Simulation summary

Calculations on KTaO3 (Pm-3m) with MPB, on r²SCAN with the gap of HSE06 yield a minimum pitch between two waveguides at 450 nm of 669 nm. With MPB, on r²SCAN with the gap of HSE06, we obtain for orthorhombic Ga2O3 (Cmc21, no. 36) a minimum pitch between two waveguides at 450 nm of 1365 nm. Calculations on monoclinic TaLaBa2O6 (C2/m, no. 12) with MPB, on r²SCAN with the gap of HSE06 yield a minimum pitch between two waveguides at 450 nm of 767 nm. Calculations on cubic WBa3O6 (Fm-3m, no. 225) (gap: HSE06, wavelength: 450, height: 90) with MPB, on r²SCAN with the gap of HSE06 yield a minimum pitch between two waveguides at 450 nm of 747 nm. Calculations on monoclinic WMgCa2O6 (P21/c, no. 14) with MPB, on r²SCAN with the gap of HSE06 yield a minimum pitch between two waveguides at 450 nm of 725 nm. Calculations on cubic WMgPb2O6 (Fm-3m, no. 225) with MPB, on r²SCAN with the gap of HSE06 yield a minimum pitch between two waveguides at 450 nm of 491 nm. Calculations on cubic ZrSrO3 with MPB, on r²SCAN with the gap of HSE06 yield a minimum pitch between two waveguides at 450 nm of 829 nm. Calculations on scheelite-type WBaO4 (I41/a, no. 88) with MPB, on r²SCAN with the gap of HSE06 yield a minimum pitch between two waveguides at 450 nm of 939 nm. Calculations on tetragonal WMgSr2O6 with MPB, on r²SCAN with the gap of HSE06 yield a minimum pitch between two waveguides at 450 nm of 731 nm. Calculations on cristobalite-type BAsO4 (I-4, no. 82) with MPB, on r²SCAN with the gap of HSE06 yield a minimum pitch between two waveguides at 450 nm of 1457 nm. With MPB, on r²SCAN with the gap of HSE06, we obtain for Mg2WO5 (Cmcm) a minimum pitch between two waveguides at 450 nm of 735 nm.